First-principles data

ordered AlAs₀.₂₅P₀.₇₅ (Pmm2) by DFT-r2SCAN (remark: doubtful) => hole eff. mass (directional harmonic avg.) 0.364 m_e
MgHg3S4 (P3m1) by vdW-DF-cx => hole eff. mass (directional harmonic avg.) 0.145 m_e
CsNaMg2SbAs (Imm2) by DFT-PBEsol => hole eff. mass (directional harmonic avg.) 0.538 m_e, Hill shear modulus 9.62 GPa, VRH Young's modulus 24.74 GPa, max. Γ phonon freq. (computed cell) 318.6 cm-1, E_mix (ref. CsNaMg₂Sb₂ and CsNaMg₂As₂, both P4mm) 6.615 meV/atom, Voigt-Reuss-Hill Poisson ratio ν_VRH 0.285
BiTeF (P6₃mc) by r²SCAN+D3(BJ)-ATM => hole eff. mass (directional harmonic avg.) 0.455 m_e